Simulation summary

When monoclinic Zn₂Te₃O₈ in C2/c is calculated with B3LYP (remark: it relaxed far from the starting structure), the static k value is 12.5. Experimentally, Zn2Te3O8 (C2/c) has a static permittivity of 16.2 (ceramic, at 4.9 GHz).